Simulation summary

formula, symmetry, method, volume [Å³/atom]
SnCd3, Pm-3m, LDA, 21.9